Computed values

[DFT-HSE06] tetragonal Sc2PdAu in P4/mmm, no. 123: bulk modulus K = 115 GPa
[PET-MAD-S 1.6 (machine-learned potential)] tetragonal NbCuRhAl in P4mm, no. 99: bulk modulus K = 167 GPa
[MACE-MPA-0+D3(BJ) (machine-learned potential)] triclinic H2InI2Br3 in P1, no. 1: bulk modulus K = 6 GPa
[DFT-r2SCAN] tetragonal Ag2ZnCl4 in I-42m, no. 121: bulk modulus K = 12 GPa